Q: What does PET-MAD-S 1.6+D3(BJ) (machine-learned potential) give for FrInO2 (I-42d)?
A: The mean atomic volume is 21.5 Å³ per atom.

Task: estimate the PET-OMAD-S (machine-learned potential) result for Ta4Mo (R-3m).
Answer: mean atomic volume 17.1 Å³ per atom

Task: estimate the PET-OMat-S (machine-learned potential) result for TiAg2 (P4/nmm).
Answer: incompressibility 93 GPa

Q: What does DFT (r2SCAN) give for PdSe2F (C222_1)?
A: The frequency of the lowest Γ-point optical mode (negative values denote imaginary frequencies) is 60.21 cm^-1.

Q: What does PET-OMat-S (machine-learned potential) give for NbVNi2 (Imma)?
A: The incompressibility is 183 GPa.

Task: estimate the DFT-PBEsol result for LiTiRuP (F-43m).
Answer: ΔHf -0.72 eV atom⁻¹

Task: estimate the PET-MAD-S 1.6 (machine-learned potential) result for Ru2AlP (P4/mmm).
Answer: frequency of the lowest Γ-point optical mode (negative values denote imaginary frequencies) 114.5 cm^-1

Task: estimate the DFT-PBEsol result for NbCu3 (I4/mmm).
Answer: density of states within about 0.2 eV of the Fermi energy 0.377 states/eV per atom, Fermi velocity averaged over the Fermi surface 4.038 10⁵ m/s, polycrystalline shear modulus in the Voigt-Reuss-Hill approximation 54.04 GPa, polycrystalline Young's modulus (Hill) 147.7 GPa, orientationally averaged unscreened plasma frequency 3.613 eV and orientation-averaged ρλ product 16.83 10⁻¹⁶ Ω m²

Task: estimate the vdW-DF2 result for Zr2TaSi6 (C222).
Answer: ΔHf -0.13 eV atom⁻¹

Q: What does rVV10 give for N3SO2F (Cc) (at 1.5 GPa)?
A: The calculated minimum direct energy gap is 4.215 eV.

Q: What does MS0 give for NaSbSe2 (R-3m) (-0.75% biaxial strain in the (11-20) plane)?
A: The mean atomic volume is 25.4 Å³ per atom.

Task: estimate the r2SCAN+D3(BJ) result for Al2S3 (C2/m).
Answer: mean atomic volume 22.3 Å³ per atom

In experiments on CdAl2O4 (phase not stated), the formation enthalpy is -458.8 kcal/mol (298 K).
Q: What does DFT (r2SCAN) give for CdAl2O4 (P-42m)?
A: The ΔHf is -2.58 eV atom⁻¹.

Task: estimate the MACE-MPA-0 (machine-learned potential) result for YPb2SbO6 (C2/m) (+1.5% shear strain between [001] and [010]).
Answer: frequency of the lowest Γ-point optical mode (negative values denote imaginary frequencies) -35.36 cm^-1

Q: What does MACE-MPA-0 (machine-learned potential) give for Al2CO (P-4m2)?
A: The c44 is 113.8 GPa, the isotropic Poisson ratio (VRH) is 0.273, the polycrystalline longitudinal elastic wave velocity vl is 9.928 km s⁻¹, the vt (polycrystal) is 5.545 km s⁻¹ and the θD from elastic constants is 819.5 K.

Q: What does r2SCAN+D3(BJ)-ATM give for MgCd2Zn3Te6 (P3m1)?
A: The ε∞ (isotropic average) is 7.249 and the mean long-wavelength refractive index is 2.692.

Measurements on Au (phase not stated) find a band gap of 0 eV (a metal, no gap).
Task: estimate the hybrid DFT (HSE06) result for Au (R-3m).
Answer: calculated electronic band gap 0.00 eV

Q: What does DFT (r2SCAN) give for CoNi3Cu2 (P3m1)?
A: The net magnetization is 0.62 μB per atom.

Task: estimate the DFT-PBEsol result for Si5CGe4 (I-4m2).
Answer: density of states within about 0.2 eV of the Fermi energy 0.087 states/eV per atom, polycrystalline shear modulus in the Voigt-Reuss-Hill approximation 57.99 GPa, polycrystalline Young's modulus (Hill) 144.2 GPa, c11 164.0 GPa, c12 54.17 GPa and c13 62.55 GPa

Task: estimate the mTASK result for MgCd5ZnTe7 (R3m).
Answer: calculated electronic band gap 2.09 eV

Task: estimate the PBEsol+DMFT result for MoV2N (C2/m).
Answer: max. long-lived d moment (PM state) 0.179 Bohr magnetons, maximum short-time (τ = 0) d-shell moment 1.807 Bohr magnetons and mass enhancement m*/m 1.259

Q: What does hybrid DFT (HSE06) give for Ba2AuAs (Fm-3m)?
A: The calculated electronic band gap is 0.94 eV.

Task: estimate the DFT-PBEsol result for PtSi2 (Cmce).
Answer: density of states within about 0.4 eV of the Fermi energy 0.295 states/eV per atom

Task: estimate the hybrid DFT (HSE06) result for InScCu4 (F-43m).
Answer: density of states within about 0.2 eV of the Fermi energy 0.070 states/eV per atom

Task: estimate the DFT-PBEsol result for Ga4Se3S5 (P1) (-1.2% biaxial strain in the (001) plane) (remark: doubtful).
Answer: ε∞ (isotropic average) 8.703 and mean long-wavelength refractive index 2.950

In the lab, unstrained MnCo2Si (Fm-3m) shows a saturation moment per atom of 1.27 μB.
Q: What does SCAN give for Heusler MnCo2Si (Fm-3m) (+4.5% biaxial strain in the (110) plane)?
A: The net magnetization is 1.26 μB per atom.

Q: What does hybrid DFT (HSE06) give for Sc2GaN3 (Immm) (+1.2% biaxial strain in the (001) plane)?
A: The calculated minimum direct energy gap is 2.949 eV.

Task: estimate the MACE-MPA-0 (machine-learned potential) result for CaNb2Ir2 (I4/mmm) (remark: without LO-TO splitting).
Answer: highest Γ-point phonon frequency 214 cm^-1

Q: What does DFT (r2SCAN) give for Cu2ZnHfS4 (I-42m) (+1.6% biaxial strain in the (001) plane, other dimensions held)?
A: The average nearest-neighbor distance ⟨dNN⟩ is 2.351 Å, the shortest S–neighbor distance in the first coordination shell is 2.337 Å and the distance from sulfur to the furthest atom in its first coordination sphere is 2.423 Å.

Q: What does DFT-PBEsol give for CaSn2S3 (I4/mmm) (remark: without LO-TO splitting)?
A: The highest Γ-point phonon frequency is 218 cm^-1.

Task: estimate the GW (G0W0 from HSE06) result for PbCd3Se2Te2 (Amm2).
Answer: calculated electronic band gap 1.88 eV

Task: estimate the DFT-PBEsol result for Ag4TiTe4 (I-42m) (-3% biaxial strain in the (110) plane) (remark: without LO-TO splitting).
Answer: highest Γ-point phonon frequency 264 cm^-1